Calculated properties

Compound  System  Theory  d(F–Si) at the defect (64-atom host supercell, 1 k-point) [Å]  ⟨d(S–Si)⟩ (defect S, 3 neighbors, 64-site cell, 1 k-point) [Å]
diamond cubic Si  S–F defect pair (S_Si–F_i), charge 0, C1 but nearly Cs symmetry  RPBE at r2SCAN's lattice  1.650  2.320